When a neutral W interstitial in NbWS3Se (space group P3m1) (under +2% of biaxial strain in the (0001) plane, 24-atom cell) is calculated with LDA (remark: doubtful: the cells may differ in a second way, such as a distortion that only some of them made, so their differences needn't come from the stated change), the density of states N(E) averaged over approximately EF ± 0.4 eV is 0.362 states/eV per atom.